| formula | system | functional | remark | ratio of the proton's diffusivity to the deuteron's (at 100 °C) |
|---|---|---|---|---|
| interstitial H in amorphous In-Zn oxide (In:Zn = 2:1) | 168-atom sample no. 5 | r2SCAN + transition-state theory | a learned potential made the glass; not checked against measurements | 1.9 |